First-principles data

CF(ads) on clean Ru(0001), intact molecule, surface coverage 0.99 nm^-2
functional: vdW-DF2
remark: the same calculation in r2SCAN+rVV10 missed its lab check
adsorbate binding energy E<sub>b</sub> (more negative = stronger binding): -4.55 eV

TiSi<sub>2</sub>(131) surface step SiH<sub>2</sub>Cl<sub>2</sub>(ad) → SiH<sub>2</sub>Cl(ad) + Cl(ad) (Strukturbericht C54, Si/Ti-terminated, cell edges a < b < c)
functional: harmonic transition-state theory on optB88-vdW//rev-vdW-DF2
remark: the same calculation in rev-vdW-DF2 missed its lab check on barriers; it probably has a faster way to split
log10 of the rate constant of the forward reaction in s⁻¹ at 200 °C: 9.3
log10 of the rate constant of the forward reaction in s⁻¹ at 300 °C: 9.9
log10 of the rate constant of the forward reaction in s⁻¹ at 400 °C: 10.3
300 °C reverse rate constant per site at unit coverages, log10(k/s⁻¹): -0.1
base-10 logarithm of the reactive sticking coefficient at 300 °C: 0.0

O segregated at the Σ9 (114)[1-10] symmetric tilt grain boundary in bcc Mo, Γ = 1/0.84 atoms/nm²
functional: RPBE
remark: only its sign in r2SCAN was checked against measurements
solute-induced change in the work of separation per solute atom in the Rice-Wang model, solute staying where cleavage leaves it (negative = embrittling): -1.50 eV

one Ne atom on free-standing monolayer h-BN with a four-atom hole (one N and its three neighbours) whose 6 rim atoms each carry one H
functional: RPBE-D3(0) on r2SCAN+rVV10 geometries
remark: r2SCAN+rVV10 missed its lab check on the few such cases measured; partly strain, at r2SCAN+rVV10's lattice constant
permeation transition-state energy relative to the gas phase: 0.59 eV
permeation barrier height E(TS) − E(physisorbed): 0.64 eV

ZrCp(NMe2)3 adsorbed on hydroxylated monoclinic HfO2(-111), with 2.3 terminal OH and 2.3 bridging OH per nm², intact molecule, surface coverage 0.76 nm^-2
functional: r2SCAN+rVV10
adsorption-induced deformation energy of the surface: 0.53 eV
E<sub>def</sub>(adsorbate): 1.01 eV
adsorbate-surface interaction energy relative to the deformed fragments: -3.11 eV
non-local van der Waals contribution to the adsorption energy: -0.92 eV

gas-phase reaction Hf(CH3O)3Cp + B(OH)(OSiH3)2 → Hf(OB(OSiH3)2)(CH3O)3 + CpH, second reactant: a molecular model of boron's hydroxyl; surface modeled: silica
functional: PBE0-D3(BJ)//ωB97X-D3(BJ)
remark: not checked against measurements; another of the model's groups binds in the highest saddle, which may lie too low; part of the path wasn't followed, so the barrier may be higher
ΔH‡ (298 K, singlet path, vs. separated reactants): 43.0 kJ/mol

AlH<sub>2</sub>I(a) → AlH<sub>2</sub>(a) + I(a) on the Cu(111) facet
functional: rev-vdW-DF2
remark: this method puts whole depositions too far uphill
reaction energy at infinite separation of the adsorbed species: 0.05 eV

CH3CH(CH3)NCCH2 adsorbed on Ni/Si-terminated NiSi(111)
functional: optB88-vdW//rev-vdW-DF2
remark: the same calculation in rev-vdW-DF2 missed its lab check on binding energies
harmonic Gibbs free energy of adsorption at 10 Pa and 200 °C: -1.14 eV
harmonic Gibbs free energy of adsorption at 10 Pa and 300 °C: -0.82 eV
harmonic Gibbs free energy of adsorption at 10 Pa and 400 °C: -0.51 eV

dissociation of adsorbed CHCHCCHCH into adsorbed CHCHC and C<sub>2</sub>H<sub>2</sub> on the Si-terminated NiSi<sub>2</sub>(111) surface
functional: RPBE//rev-vdW-DF2
remark: not checked against measurements
reaction energy at infinite separation of the adsorbed species: 0.93 eV

InMe3 adsorbed on amorphous Si3N4 with 4.3 NH2 and 4.3 NH per nm², intact molecule, surface coverage 0.86 nm^-2
functional: r2SCAN+rVV10
remark: one small patch, and a learned potential made the glass; the surface is metastable, as it has a lower form; at best metastable, as a reacted form is lower in r2SCAN+rVV10
adsorption-induced deformation energy of the surface: 0.21 eV
E<sub>def</sub>(adsorbate): 0.22 eV
adsorbate-surface interaction energy relative to the deformed fragments: -1.69 eV
non-local van der Waals contribution to the adsorption energy: -0.42 eV

manganese–rhenium neutral-atom pair in isolation, lowest electronic state found, relative to the separated-atom limit
functional: scalar-relativistic LDA
remark: not checked against measurements
interatomic potential at 0.3 Å: 10288.5 eV
interatomic potential at 0.35 Å: 6828.7 eV
interatomic potential at 0.4 Å: 4624.0 eV
interatomic potential at 0.45 Å: 3218.4 eV
interatomic potential at 0.5 Å: 2302.9 eV
interatomic potential at 0.6 Å: 1242.8 eV

reaction RuH<sub>2</sub>Cl<sub>2</sub>(g) + e⁻ → RuH<sub>2</sub>Cl(g) + Cl⁻(g)
functional: PBE0-D3(BJ)//ωB97X-D3(BJ)
remark: not checked against measurements; a species has a lower, rearranged form
thermochemical threshold at 0 K: 0.31 eV